Calculations on YScGa2O4Se2 [I4mm] with HISS (remark: doubtful: it includes the strain energy of another functional's geometry) yield an energy of mixing from YGaO2Se and ScGaO2Se in the P4mm structure of -1.140 meV/atom.